First-principles data

Crystal, Symmetry, System, Theory, Result
CdNb6Si, "F4132, no. 210", -, r²SCAN, rigidity modulus 58 GPa; elastic modulus 155 GPa
KLiNaP7, "P-1, no. 2", -, r²SCAN, cell volume per atom 24.4 Å3/atom
ZnZr3, "Pm-3m, no. 221", -, GGA-PBEsol, ΔEf -0.16 eV/atom
GdGeRuO6, P312, temperature: 300, "Boltzmann equation in PET-OMat, on a structure that the potential relaxed and DFT didn't", "mean phonon thermal conductivity κph at 300 K from the Peierls-Boltzmann equation with a learned interatomic potential 5.95 W/mK; highest principal lattice thermal conductivity at 300 K from the Peierls–Boltzmann equation with a machine-learned force field 6.23 W/mK; smallest eigenvalue of κ_lat (ML potential, phonon BTE, T = 300 K) 5.38 W/mK; κph anisotropy ratio (max/min, 300 K, MLFF + BTE) 1.16; mean lattice contribution to the thermal conductivity at 300 K with all elements monoisotopic (Boltzmann equation, machine-learnt potential) 6.03 W/mK; average phonon linewidth as a percentage of frequency at 300 K from a BTE calculation with a machine learning potential (MLP) 1.69 %"
3C-CGe, -, "temperature: 300, mass of: Ge, mass: 28.1", "Boltzmann equation in r²SCAN+rVV10, with Ge's mass set to 28.1", "average lattice thermal conductivity at 300 K (BTE, r2SCAN) with the atomic mass of one element changed 360.73 W/mK; phonon thermal conductivity κph in the highest-κ direction at 300 K, from the Boltzmann equation with r2SCAN and a modified mass for one element 360.73 W/mK; r2SCAN BTE phonon thermal conductivity κph in the direction of poorest heat conduction at 300 K, with one element assigned a different mass 360.73 W/mK; r2SCAN-BTE phonon thermal conductivity anisotropy factor (highest/lowest direction) at 300 K after changing the atomic mass of one element 1.00; orientationally averaged lattice thermal conductivity κl at 300 K with monoisotopic elements and mass substitution on one species (Peierls–Boltzmann equation, r2SCAN) 487.49 W/mK; average phonon linewidth-to-frequency ratio at 300 K from the r2SCAN Boltzmann transport equation with the mass of one element modified 0.15 %"
IrP4Pt (100) surface, "Pbca, no. 61", -, r²SCAN, specific surface energy 1.63 J/m²
K2Se5, "C2/m, no. 12", "gap: HSE06, wavelength: 589, thickness: 100", "r²SCAN with independent particles and HSE06's gap, at long wavelengths", n(0) (IPA) 3.08; long-wavelength birefringence in the independent-particle approximation 0.453
AlSb, -, "temperature: 600, bands: hse06, carriers: electrons, doping: 19", strained cells' stresses (r²SCAN), longitudinal elastic stiffness given to AMSET 99 GPa
Pt5AgP, P4/mmm, (001) surface, r²SCAN+rVV10, vacuum work function 5.54 eV
B4Se4Si (101) surface, "I-4, no. 82", -, r²SCAN, specific surface energy 0.70 J/m²
HgSSn, "P21/m, no. 11", -, r²SCAN+rVV10, total magnetic moment per atom 0.00 μ_B/atom
Ag3Pt13, "P-6m2, no. 187", -, r²SCAN, bulk modulus K 232 GPa
P2Pt, "R-3m, no. 166", -, r²SCAN+D4, ΔEf -0.53 eV/atom
CoMn5S4, "Pm, no. 6", -, "Meep, on r²SCAN with the gap of HSE06", extinction ratio of the wire grid at 193 nm 32.6 dB; wire-grid polarizer transmittance at 193 nm 27 %
O2SeY2, "P-3m1, no. 164", temperature: 300, Boltzmann equation in the hybrid HSE06, "orientationally averaged κph at T = 300 K from the BTE with HSE06 force constants 14.12 W/mK; κL along the lowest-κ direction at 300 K (HSE06, BTE) 12.86 W/mK; lattice thermal conductivity anisotropy ratio κ_max/κ_min at 300 K (BTE, HSE06) 1.15; avg. phonon linewidth/frequency (300 K, BTE, HSE06) 1.22 %; relative coherence contribution to the lattice thermal conductivity at 300 K (BTE, HSE06) 0.95 %"
Au2GeSn, "Pmmn, no. 59", spin-orbit: if heavy, "Eliashberg theory (on r²SCAN's linear response, with PBEsol's spin-orbit correction)", "isotropic Eliashberg Tc 2.2 K; anisotropic Eliashberg Tc (r2SCAN, with any spin-orbit correction) 2.3 K; total EPC strength 0.78; logarithmic moment ω_log of the Eliashberg spectral function at the r2SCAN level, after any spin-orbit correction 5.9 meV; linear specific heat coefficient γel (r2SCAN, incl. any SOC correction) 5.52 mJ/(mol K²); clean-limit λL (r2SCAN, SOC-corrected where applicable) 40 nm"
CuSbTe2, "R-3m, no. 166", -, r²SCAN, ΔEf -0.08 eV/atom
HgMg6Zn3, "P63mc, no. 186", -, r²SCAN, intermediate principal plasma energy normalized to the largest 1; solar-weighted absorptance of a planar surface 20 %; light transmittance τv of a layer of thickness 10 nm under daylight illumination 17 %; −ε1/ε2 at 300 nm 2.62; reflectivity at 300 nm 80 %; absolute reflectance anisotropy between polarizations at 300 nm 1 points
HgPt3S4, "P21/c, no. 14", carriers: electrons, "HSE06 with spin-orbit coupling where it matters, over all directions", electron effective mass m* 0.67 m_0
K10Cd4Si4S17, R3c, -, HSE, computed direct gap Eg^dir 3.67 eV
N2OSi2, "Cmc21, no. 36", "temperature: 300, grain: 20", r²SCAN, "κL,c(300 K) from DFT (r2SCAN) + phonon BTE 98.87 W/mK"
Co4AlSi6P, P-43m, -, r²SCAN, bulk modulus K 186 GPa
Be3P4SeSn2, "P1, no. 1", -, "HSE06 with spin-orbit coupling where it matters, over all directions", electron effective mass m* 0.42 m_0
GaN2Nb, "P63/mmc, no. 194", -, GGA-PBEsol, ρ_calc 7.99 g/cc; formation energy ΔEcp relative to the most competing phases 246 meV per atom
BiNaO6Te, "P312, no. 149", -, r²SCAN, total magnetic moment per atom 0.00 μ_B/atom
CSi3Ti5 (10-12) surface, "P63/mcm, no. 193", -, r²SCAN, vacuum work function 4.05 eV
NbRu2Ti (212) surface, "P4/mmm, no. 123", -, GGA-PBEsol, specific surface energy 2.71 J/m²
HMn2Y, "C2/m, no. 12", -, GGA-PBEsol, ΔEf -0.04 eV/atom
GeLiZn, "P-6m2, no. 187", -, r²SCAN, "electrical resistivity due to phonon scattering at 300 K in the direction of highest conductivity, calculated with r²SCAN 13.93 micro-ohm cm; maximum-to-minimum directional resistivity ratio from the r²SCAN functional 3.75; phonon contribution to the resistivity at 77 K (Ziman formula, r2SCAN meta-GGA) 2.82 micro-ohm cm; r2SCAN phonon-limited TCR at 300 K 0.367 % per K; Drude momentum relaxation time at T = 300 K calculated with r²SCAN 16.1 fs; r2SCAN plasma frequency 4.06 eV"
delafossite CoCuO2, "R-3m, no. 166", -, r²SCAN+U, ΔEf -1.06 eV/atom
santarosaite (B2CuO4), -, -, r²SCAN+U, rigidity modulus 114 GPa; elastic modulus 286 GPa
GaO24P8Rb7, "P1, no. 1", -, HSE, computed E_gap 5.65 eV